MoS$_{2}$, S PKA, 2H polytype (3 Mo neighbours), 150-atom box at 0 K on the r2SCAN+rVV10 lattice, knock-on velocity parallel to [-0.18 -0.82 1 0.12], 50° from head-on at a bonded neighbour, clearing the Mo atom 3.9 Å ahead by 0.8 Å, single 24.8 eV knock-on run by r2SCAN molecular dynamics → potential energy over the perfect crystal's (at 3.7 fs) 1.29 eV, potential energy over the perfect crystal's (at 5.61 fs) 2.85 eV, potential energy over the perfect crystal's (at 8.62 fs) 5.79 eV, potential energy over the perfect crystal's (at 11.87 fs) 8.14 eV, potential energy over the perfect crystal's (at 17.8 fs) 10.67 eV, potential energy over the perfect crystal's (at 26.74 fs) 13.99 eV
a 5-atom Sb cluster on bare β-Si3N4(0001), lowest heaped or upright form by r2SCAN+rVV10 (remark: the surface is metastable, as it has a lower form) → shortest Sb-Sb distance within the cluster 2.80 Å, shortest distance to a surface N atom 2.08 Å, net Bader charge on the cluster 1.65 e, net Hirshfeld spin moment on the cluster 0.8 μB, adhesion energy against the free cluster frozen in this shape (positive if bound) 10.61 eV
4H-SiC, Al–Cl complex (Al$_{Si}$–Cl$_{C}$), 4H polytype, charge +1, spin 1/2, on the hexagonal site of C and the hexagonal site of Si, about Cs symmetry, nucleus: C with 4 Si at 1.86 to 1.90 Å, 4.37 Å from the atom with the most spin, mean of 2 alike by PBEsol on HSE06 geometries → isotropic ¹³C hyperfine coupling a 23.8 MHz, axial ¹³C hyperfine coupling b (A∥ = a + 2b) 0.92 MHz, net spin on the atom (in its Voronoi cell) 0.012 electrons
subsurface interstitial H under the N-terminated ε-TaN(10-11) surface, 1.2 H atoms/nm², most stable site up to 2.15 Å deep by rev-vdW-DF2 (remark: this method missed its lab check on pure metals) → absorption energy (H taken from gaseous ½ H2, negative if exothermic) 0.36 eV, energy relative to H on the surface 1.32 eV
perovskite-phase BaTiO$_{3}$ with 1 scandium substituted for titanium and 1 hydrogen interstitial for every 8 formula units, lowest-energy configuration found, zero stress, space group P1, pseudocubic axes a ≤ b ≤ c, single-domain response at 0 K and constant strain by r2SCAN+rVV10 with PBEsol's Born charges and ε∞ (remark: this method missed its lab check; functionals disagree over twofold along one direction; the cell is polar, so this may be a frozen ferroelectric's response) → mean static permittivity 44.1, static permittivity along a 60.6, static permittivity along b 42.2, static permittivity along c 29.4
amorphous In-Ga-Zn oxide (In:Ga:Zn = 1:1:2), Zn atom (bonded to 5 O; 3.84 Å from the defect) at an O vacancy (charge +2; the missing O was bonded to 2 Ga and 1 Zn; nearest metals Zn at 2.6 Å, Ga at 2.9 Å, Ga at 3.0 Å, Zn at 3.1 Å and Zn at 3.2 Å) by LAK on r2SCAN geometries (remark: such values missed their lab check; a learned potential made the glass; includes a lasting rearrangement of the glass) → quadrupole coupling C_Q of ⁶⁷Zn 30.3 MHz
MoCl4 adsorbed on Mo(321) precovered with 7.2 Cl per nm², 1.11 nm² cell by rev-vdW-DF2 (remark: the layer rearranges into a higher form than its reference, and a lower one may exist; an adsorbed state may be short-lived; it may split as it lands) → shortest bond from adsorbate Mo to surface Mo 2.48 Å, shortest bond from adsorbate Cl to surface Mo 2.50 Å, longest Mo-Cl bond length within the adsorbate 2.70 Å
near-interfacial V_O center in the SiO$_{2}$ (amorphous)/β-Ga$_{2}$O$_{3}$(-201) stack, site 1.0 Å inside β-Ga$_{2}$O$_{3}$, measured from interface 1, coordinated by 3 Ga by TASK (remark: one site in one model; the same calculation in HSE06 missed its lab check) → transition level above valence band of β-Ga2O3 (+2/0) 1.63 eV
AlAs, O–H complex (O$_{As}$–H$_{i}$), defect charge of +2 by DFT (r2SCAN) (remark: such values missed their lab check; one k-point can split like atoms by about 0.3 eV) → initial-state As 3d binding-energy shift from the perfect crystal (mean over 2 atoms 3.2 Å from the defect's centre) 0.52 eV, initial-state As 3d binding-energy shift from the perfect crystal (one atom 3.4 Å from the defect's centre) 0.91 eV, initial-state As 3d binding-energy shift from the perfect crystal (mean over 2 atoms 3.9 Å from the defect's centre) 0.66 eV, initial-state As 3d binding-energy shift from the perfect crystal (mean over 2 atoms 4.0 Å from the defect's centre) 0.56 eV, initial-state As 3d binding-energy shift from the perfect crystal (mean over 2 atoms 4.4 Å from the defect's centre) 0.80 eV, initial-state As 3d binding-energy shift from the perfect crystal (one atom 5.0 Å from the defect's centre) 0.78 eV
near-interface Ga vacancy with 3 added H in an amorphous Al$_{2}$O$_{3}$/amorphous InGaZnO$_{4}$ stack, d$_{int}$ = 2.2 Å (in a-InGaZnO$_{4}$, from interface #1) by hybrid DFT (HSE06) (remark: one site in one model; the passivant doesn't stay bonded at the defect; the defect moves or rebonds away from this site; includes a wider rearrangement of the stack; its depth differs with its charge; this method missed its lab check) → transition level above valence band of amorphous InGaZnO4 (+2/0) 1.48 eV
TiN(111), with a full layer of NH in the places of the next N, band of the skeletal bend at Mo bonded to Cl, N and two O (one mode per cell) at the reacting site after the step N-H* + MoO2Cl2 → N-MoO2Cl* + HCl, 0.9 nm² cell by r2SCAN+rVV10 (remark: such values missed their lab check in r2SCAN+rVV10; an idealized termination; the product may have lower forms) → harmonic wavenumber 317 cm-1, harmonic wavenumber with D in place of H 316 cm-1
bare (0001)-oriented titanium surface, O atom (in OH; bonded to H, and to 3 Ti of the surface) of the adsorbed product of the step H2O → OH* + H* (H2O dissociates at a bond to H), adsorption density 0.84 nm⁻² by r2SCAN ΔSCF on r2SCAN+rVV10 geometries (remark: its lab check passed, but had no case like this; the product may have lower forms) → core-level O 1s binding energy (from the Fermi level, calibrated to one measured line) 532.83 eV
wurtzite AlN [P63mc], Li on Al's site next to Ti on Al's site, charge -2, spin 1/2, about Cs symmetry, nucleus: Al with 4 N at 1.83 to 1.90 Å, 2.95 Å from the atom with the most spin, mean of 2 alike by PBEsol on HSE06 geometries → quadrupole coupling eQVzz/h of ²⁷Al -5.93 MHz, net spin on the atom (in its Voronoi cell) 0.009 electrons
H$_{2}$ on the θ-CuAl$_{2}$(101) surface terminated by Al and Cu by detailed balance with unit sticking on optB88-vdW//rev-vdW-DF2 (remark: the same calculation in rev-vdW-DF2 missed its lab check on binding energies) → log10 of the desorption rate constant in s⁻¹ (200 °C) 11.4, log10 of the desorption rate constant in s⁻¹ (300 °C) 11.3, log10 of the desorption rate constant in s⁻¹ (400 °C) 11.3
hydroxylated (101) face of α-cristobalite SiO$_{2}$ with 4.9 OH nm⁻² present as single silanols, band of the bend of OH bonded to Hf (mixed with the torsion of OH bonded to Si; one mode per cell) at the reacting site after the step Hf-O-H* + AlMe3 → Hf-O-AlMe2* + CH4 (earlier: HfCl4 binds at O-H and loses Cl as HCl, then H2O replaces the grafted group's Cl with OH, releasing HCl (three times)), supercell cross-section 1.6 nm² by DFT-PBEsol (remark: not checked against measurements; the product may have lower forms; less sure, as it couples to atoms that were held; rough, from few k-points) → infrared intensity (per cell, summed over both in-plane directions) 71 km/mol
Si-O bond-breaking step in wet etching of low-k SiCOH (modeled by the Si(CH$_{3}$)(OH)$_{2}$-OSi(OH)$_{3}$ cluster) by aqueous H$_{2}$F$_{3}$⁻, associative pathway, 3 additional explicit waters, etchant concentration 1 mol/L by ωB97M-V/SMD//B3LYP-D4 (remark: this method missed its lab check) → Gibbs energy of the reactant complex relative to the separated reactants (25 °C) -0.3 kJ/mol, Gibbs energy of the first transition state relative to the separated reactants (Si-F forms and 2 H transfers, 25 °C) 61.1 kJ/mol, Gibbs energy of the first intermediate relative to the separated reactants (adduct, 25 °C) 50.4 kJ/mol, Gibbs energy of the second intermediate relative to the separated reactants (adduct, 25 °C) 43.9 kJ/mol, Gibbs energy of the third transition state relative to the separated reactants (Si-O breaks, 25 °C) 47.4 kJ/mol, Gibbs energy of the product complex relative to the separated reactants (25 °C) -8.4 kJ/mol
RuH(PF$_{3}$)$_{4}$* dissociation to Ru(PF$_{3}$)$_{4}$* + H* at the (0001) surface of ruthenium by RPBE//rev-vdW-DF2 (remark: a bond is so stretched that an adsorbate may be little more than its pieces) → activation barrier from the adsorbed reactant 0.16 eV
additional cobalt atom in the amorphous Al$_{2}$SiO$_{5}$ matrix, defect charge +2, energetically preferred site of each cell, arithmetic mean over cells by DFT (r2SCAN) (remark: this method missed its lab check; a learned potential made the glass) → distance from Co to its nearest atom 1.96 Å
CoH(PF$_{3}$)$_{4}$(g) + 4 N$_{2}$O(g) → Co(s) + 4 POF$_{3}$(g) + 1/2 H$_{2}$(g) + 4 N$_{2}$(g) by RPBE//rev-vdW-DF2 (remark: this method missed its lab check, putting depositions too far uphill) → electronic reaction energy -10.44 eV, reaction free energy with each gas at 1 bar (200 °C) -13.02 eV, reaction free energy with each gas at 1 bar (300 °C) -13.50 eV, reaction free energy with each gas at 1 bar (400 °C) -13.98 eV
amorphous Ga-Zn oxide (Ga:Zn = 2:1), Ga atom (neighbours O at 1.82, 1.87 and 1.88 Å; H at 1.54 Å; nearest metal Ga at 2.72 Å; 1.54 Å from the defect) at an O vacancy with one H 3.5 Å away (charge -1; as H on metal; the missing O was bonded to 2 Ga and 1 Zn; the metals nearest to the vacant site are Ga at 1.3 Å, Ga at 1.8 Å, Zn at 2.1 Å, Ga at 3.2 Å and Ga at 3.5 Å) by DFT (r2SCAN) (remark: not checked against measurements; a learned potential made the glass; metals trap two of the electrons; without the cell's charged background, about 0.2 eV higher per unit of positive charge; with the core hole its sign may differ) → initial-state Ga 1s binding-energy shift (relative to its element's mean in the defect-free film) -0.25 eV, initial-state Ga 1s binding-energy shift (relative to the same atom without the defect) 0.04 eV
a-InGaZnO (In:Ga:Zn = 4:1:1), O atom (bonded to 3 In at 2.08 to 2.13 Å), quenched, defect-free, sample ID 7 by LAK on r2SCAN geometries (remark: such values missed their lab check; a learned potential made the glass) → quadrupole coupling C_Q of ¹⁷O 5.37 MHz
La$_{2}$Hf$_{2}$O$_{7}$ glass, reaction La-O + HCl → La-Cl + H-O of one molecule with one La-O bond, d(La–O) = 2.41 Å, site selected for a low-lying TS and product, La attacked (6 O neighbours), O leaving (1 Hf + 2 La, at 86° and 117° to the bond) by r2SCAN+rVV10 (remark: a learned potential made the glass) → calculated gap of the cell at Γ (before the molecule comes) 4.23 eV
amorphous In-Zn-O with In:Zn = 1:2, O atom (of a hydroxyl; neighbours Zn at 1.95 Å (which has 4 O), Zn at 1.97 Å (4 O), Zn at 2.03 Å (4 O); H at 1.028 Å; 1.03 Å from the defect) at interstitial H (charge +1; as a hydroxyl; nearest metals Zn at 2.3 Å, Zn at 2.4 Å, Zn at 2.6 Å, Zn at 2.6 Å and Zn at 2.6 Å), broadening of 1 eV, energy axis shifted so the ZnO peak matches experiment by LAK with a full core hole on r2SCAN geometries (remark: such values missed their lab check; a learned potential made the glass) → onset of the O K-edge absorption (where the cross-section reaches 0.25 Mb) 533.67 eV, centroid of the O K-edge absorption (over 528 to 548 eV) 539.70 eV, peak energy of the O K-edge absorption (1st of 2 peaks) 537.0 eV, peak energy of the O K-edge absorption (2nd of 2 peaks) 539.7 eV
HfO$_{2}$(-111) (monoclinic, chlorinated surface, 9.2 Cl/nm²), ligand transfer Cl* + HI → I* + HCl, which hands I to a top Hf atom (originally bonded to 4 O and 3 Cl), 1.31 nm^2 surface supercell by HSE06-D3(BJ)//r2SCAN+rVV10 (remark: r2SCAN+rVV10 missed its lab check on barriers; a lower path may exist; includes the strain of a crowded layer; the product has a lower form; the saddle may be that of another motion) → overall barrier (largest rise from any state to a later one, desorption included) 1.88 eV
W substituting for Al at the Σ5 (210)[001] symmetric tilt grain boundary in NiAl with the CsCl structure, area per solute atom of 0.73 nm² by DFT (r2SCAN) (remark: not checked against measurements; the host has moments that may be an artifact) → Rice-Wang change in the work of separation per solute atom (negative if embrittling) (solute left where the cleavage finds it) 1.15 eV, change in the work of separation per area (solute left where the cleavage finds it) 0.25 J/m², free-surface segregation energy from a substitutional site in bulk NiAl (negative if bound) (solute left where the cleavage finds it) 0.22 eV
AlH(CH$_{3}$)* on acac-precovered Al-terminated RuAl(100) (2.5 acac per nm²), 1.61 nm² cell, acac: acetylacetonate by rev-vdW-DF2 (remark: this method missed its lab check on clean surfaces; the clean surface's cell may differ in width) → change in adsorption energy from the clean surface (positive if weaker) -0.92 eV
amorphous InGaZnO4 with 6.9 OH per nm², band of the antisymmetric C-H stretch of CH2 bonded to C and N (2 modes per cell) at the reacting site before the step O-H* + O-SiH2(NEt2)* → (O)2SiH2* + HNEt2 (earlier: SiH2(NEt2)2 binds at O-H and loses NEt2 as HNEt2), 1.2 nm² cell by rev-vdW-DF2 (remark: one small patch, and a learned potential made the glass) → mean length of the stretching bonds 1.105 Å
Rh thermal ALD process [RhCl(CO)$_{2}$]2/O$_{3}$ on Rh(100), doses: 10 Pa for 2 s then 100 Pa for 10 s, with 5 s purges by a mean-field microkinetic model on r2SCAN+rVV10//rev-vdW-DF2 (worse than guessing on published processes) (remark: this model missed its lab check; the model has no sink for the precursor's carbon, so any that stays limits growth; saturation is unsure, as dense layers rebuild the surface; no growth of Rh, with solid RhO2 favoured; that may be false, as this functional puts deposition too far uphill) → net Rh growth per cycle (100 °C) 0.00 atoms/nm²
gas-phase addition Mo((CH3)3CN)2Cl2 + Si2H6 → Mo(SiH3NC(CH3)3)((CH3)3CN)(SiH3)Cl2 by PBE0-D3(BJ)//ωB97X-D3(BJ) (remark: not checked against measurements) → reaction enthalpy at 298 K -53.0 kJ/mol
bare MgO(100), ligand transfer O* + Htfac → O-H* + tfac* (tfac = trifluoroacetylacetonate), which hands tfac to a top Mg atom (originally bonded to 5 O), 1.41 nm² cell by RPBE//r2SCAN+rVV10 (remark: not checked against measurements) → adsorption energy before reaction (negative if bound) 0.32 eV, reaction energy (from the separated reactants to the product) -0.06 eV
a single Mg adatom at an A step (with a square microfacet) of Ir(111) by r2SCAN+rVV10 → energy at the step's foot relative to the terrace -1.141 eV
HfSiO4 [I41/amd], La on Hf's site, charge +1, spin 1, about C1 symmetry, nucleus: La with 8 O at 2.31 to 2.46 Å, part of the defect, 4.84 Å from the atom with the most spin by PBEsol on HSE06 geometries (remark: the defect's images may have set the spin's place) → net spin on the atom (in its Voronoi cell) 0.015 electrons